{"formula": "Ni2 Sc1 Sn2 Ta1", "sg": "#31", "xc": "HSE06 hybrid DFT", "computed band gap [eV]": 0.49}
{"formula": "HfTiIr6", "sg": "P4/mmm", "xc": "r2SCAN meta-GGA", "energy of formation [eV/atom]": -0.81}
{"formula": "GaSb (gallium antimonide)", "sg": "#136", "xc": "r²SCAN+rVV10 shifted to the HSE06 gap", "computed onset above band gap [eV]": 0.28, "onset of direct absorption at 10 per μm [eV]": 2.14, "direct absorption at 589 nm [per μm]": 9.4, "efficiency of an ideal solar cell 0.5 μm thick by direct absorption [%]": 19.5}
{"formula": "Al1 Cu4 Ga1 Sc1 Ti1", "sg": "#123", "xc": "r2SCAN meta-GGA", "mean Bader charge (Sc) [e]": 1.49, "mean Bader charge (Ti) [e]": 1.36, "mean Bader charge (Cu) [e]": -0.97, "mean Bader charge (Ga) [e]": -0.26, "mean Bader charge (Al) [e]": 1.29}
{"formula": "Sc4GaSiC2", "sg": "P-6m2", "xc": "r2SCAN meta-GGA", "states at the Fermi level [per eV per atom]": 0.28}
{"formula": "Ge3 Ir4 Mg1 Sr2", "sg": "#115", "xc": "r2SCAN meta-GGA", "field gradient Vzz (Sr) [×10²¹ V/m²]": 2.07, "field gradient's asymmetry (Sr)": 0.67, "quadrupole coupling size (Sr) [MHz]": 15.2, "highest NQR line (Sr) [MHz]": 2.45, "field gradient Vzz (Mg) [×10²¹ V/m²]": 0.29, "field gradient's asymmetry (Mg)": 0.00}
{"formula": "Mg3 O11 Te4", "sg": "#2", "xc": "r2SCAN meta-GGA", "volume [Å³/atom]": 14.2}
{"formula": "B1 In2 Mg2 Rh4", "sg": "#139", "xc": "r2SCAN meta-GGA", "energy of formation [eV/atom]": -0.53}